{"compound": "Pca2₁ Hf₀.₅Zr₀.₅O₂ with 6.25% Li on cation sites, compensated by vacancies on 4.69% of O sites", "system": "stress-free, one quasi-random Hf15Zr15Li2O61 cell", "method": "r2SCAN+rVV10", "remark": "the polar phase is strongly distorted", "mean Born effective charge of Li [e]": 1.16, "mean Born effective charge of Hf [e]": 5.15, "mean Born effective charge of Zr [e]": 5.27, "mean Born effective charge of O [e]": -2.60}